Q: What does GGA-PBEsol give for hexagonal CoPd5 in P-62m?
A: The volume per atom is 14.1 Å³/atom.

Task: estimate the PBEsol+SOC result for rhombohedral LiMoCl6 in R-3.
Answer: N(E) within ~0.2 eV of EF 0.574 states/eV per atom, largest local magnetic moment (spin contribution) 0.841 Bohr magnetons and largest orbital moment magnitude on any atom 0.128 Bohr magnetons

Q: What does HSE give for As3AlN3P in P3m1?
A: The ΔHf is 0.34 eV per atom.

Q: What does GW (G0W0 from r2SCAN) give for rhombohedral CdB2SiO6 in R-3 (in the unit cell of CdB2GeO6)?
A: The calculated minimum direct band gap is 6.397 eV.

Task: estimate the CHGNet 0.3.0 (machine-learned potential) result for monoclinic Ru2Co2Ni in P2/m (under biaxial strain of -3% in the (001) plane).
Answer: strain energy 30.35 meV per atom and mean in-plane stress (negative in compression) -13.97 GPa

Q: What does GGA-PBEsol give for V2NiPt2Pd in Pmm2?
A: The bulk modulus K is 253 GPa.

Q: What does r²SCAN give for hexagonal BaCaOSe in P6_3mc?
A: The CBM effective mass is 0.35 m_0.

Q: What does r²SCAN give for cubic Mg3Zn5Ge4 in P-43m?
A: The mass density is 5.069 g cm⁻³, the mean distance to the closest neighbouring atom is 2.619 Å, the cell parameter a is 6.092 Å, the average bond length from Mg to its 4 closest atoms is 2.658 Å and the average bond length from Zn to its 4 closest atoms is 2.627 Å.

Q: What does HSE give for orthorhombic BeHgZnS3 in Imm2 (under biaxial strain of -0.75% in the (100) plane)?
A: The calculated band gap is 2.37 eV.

Task: estimate the GGA-PBEsol result for hexagonal LaRuP in P6_3/mmc.
Answer: ΔHf -0.96 eV per atom

Q: What does BLYP give for tetragonal Ba4PbTe5 in I4/mmm (remark: doubtful: it includes the strain energy of another functional's geometry)?
A: The ΔHf is -1.61 eV per atom.

Task: estimate the PET-MAD-S 1.6+D3(BJ) (machine-learned potential) result for Al4TeSe2S in Pm.
Answer: highest phonon frequency at q = 0 for the cell used in the calculation 442.3 1/cm

Task: estimate the HSE result for trigonal CaSnF6 in P312 (at p = 8 GPa).
Answer: calculated minimum direct band gap 8.197 eV

Task: estimate the r²SCAN result for monoclinic Sr2Bi2O2S3 in C2/m.
Answer: wavenumber of the lowest-lying optical phonon at the Brillouin zone centre (negative if imaginary) 50.58 1/cm, average high-frequency dielectric constant 7.031 and polarization-averaged long-wavelength refractive index 2.652

Q: What does GGA-PBEsol give for tetragonal SnGeS4 in I-4?
A: The volume per atom is 25.6 Å³/atom.

Q: What does GGA-PBEsol give for tetragonal TiTa in P4/mmm?
A: The mass density is 11.27 g cm⁻³, the mean distance to the closest neighbouring atom is 2.798 Å, the cell parameter a is 3.255 Å, the c is 3.182 Å and the mean distance between the tantalum site and the 8 closest atoms is 2.798 Å.

Q: What does optPBE-vdW give for tetragonal ScPdCu in I4mm?
A: The volume per atom is 16.4 Å³/atom.

Task: estimate the PBEsol+SOC result for orthorhombic CaZnVO4 in Imma.
Answer: magnetization M 0.14 Bohr magnetons per atom

Q: What does r²SCAN give for LiAg3ZrSe4 in P-43m?
A: The ΔHf is -0.80 eV per atom.

Task: estimate the r²SCAN result for Ga2B4As3N3 in P3m1.
Answer: ΔHf -0.16 eV per atom

Task: estimate the HSE result for tetragonal Cs2Li4Br5Cl in I-42m (at p = 1.5 GPa).
Answer: calculated minimum direct band gap 6.097 eV

Measurements on Ba2LaBiO6 (phase not stated) find an optical gap of 1.77 eV (powder, diffuse reflectance).
Task: estimate the r²SCAN result for rhombohedral Ba2LaBiO6 in R-3.
Answer: calculated band gap 2.78 eV

Q: What does HSE06+BSE give for orthorhombic Cs2P2S5O in Imm2?
A: The binding energy of the first direct exciton is 1.652 eV and the lowest optically allowed excitonic transition energy is 2.886 eV.

Q: What does r2SCAN+D3(BJ) give for triclinic SnZr2Se3S3 in P1?
A: The wavenumber of the lowest-lying optical phonon at the Brillouin zone centre (negative if imaginary) is 48.81 1/cm.